First-principles data

Crystal & Space group & Case & Method & Remark & log₁₀ solubility of B (B/host atomic ratio) at 100 °C & log₁₀ solubility of B (B/host atomic ratio) at 400 °C \\
\hline
Zr & #194 & B–vacancy complex, vacancies in thermal equilibrium, B₂H₆ and H₂ partial pressures of 1 bar each, neglecting compound formation & r²SCAN+rVV10 on rescaled r²SCAN geometries & not checked against measurements; a site further from the vacancy may bind it more & -16.3 & -6.3 \\